Au5 Sc1 (P-62m, hexagonal) by DFT-PBEsol → bulk modulus B0 153 GPa
Ga1 Ti3 Zn2 (Cmmm, orthorhombic) by MACE-MPA-0 (machine-learned potential) → bulk modulus B0 122 GPa
C1 N1 Nb2 Zr2 (P4mm, tetragonal) by HSE12+SOC → bulk modulus B0 205 GPa
Au1 Ca3 Ge2 In3 (P-62m, hexagonal) by PET-MAD-S 1.6 (machine-learned potential) → bulk modulus B0 55 GPa
Au2 Ba1 S3 Se1 Si1 (P1, triclinic) by DFT-PBEsol → bulk modulus B0 35 GPa
K1 O2 Rb1 S1 Sn2 (C2/m, monoclinic) by MACE-MPA-0 (machine-learned potential) → bulk modulus B0 21 GPa
Be3HgTe4 (P-43m) by MACE-MPA-0 (machine-learned potential) → bulk modulus B0 62 GPa
Hg1 O3 Zn2 (Fdd2, orthorhombic) by DFT-PBEsol → bulk modulus B0 123 GPa
Mg2 O7 Zn5 (R-3m, rhombohedral) by SevenNet-l3i5 (machine-learned potential) → bulk modulus B0 165 GPa
Mo3 Ta1 W1 (Cm, monoclinic) by EAM (force field) → bulk modulus B0 266 GPa
C5 N1 Zr8 (Immm, orthorhombic) by PET-OMAD-S (machine-learned potential) → bulk modulus B0 169 GPa
Ag1 Cr1 Se3 Sn1 (Cmcm, orthorhombic) by DFT-PBEsol → bulk modulus B0 44 GPa